DFT results

crystal & space group & method & formation energy [eV/atom] \\
\hline
Ce2FeRaS5 & I4/mcm, No. 140 & DFT-r2SCAN & -2.02 \\
AsGeRh2 & P2_1/m, No. 11 & DFT-r2SCAN & -0.59 \\